Computed values

Compound	Space group	Method	net magnetization [μB/atom]
orthorhombic CaSn2O4	Imma	DFT-r2SCAN	0.00
tetragonal V6ZnSn	I41/amd	DFT-r2SCAN	0.00
monoclinic BaCo2GeO6	C2/c	r²SCAN+U	0.00
Ba2CaC6O6N6	R-3	DFT-r2SCAN	0.00